CdSeO3 (space group Pnma), Sb substituting for Se, 25% Sb | DFT-r2SCAN | computed largest eigenvalue gap in the neighborhood of the Fermi level 2.240 eV | computed HOMO-LUMO energy gap ΔEHL 0.571 eV
Hf2TiS6 (space group P-3m1, No. 164) | DFT-r2SCAN | computed largest eigenvalue gap in the neighborhood of the Fermi level 0.638 eV | computed HOMO-LUMO energy gap ΔEHL 0.638 eV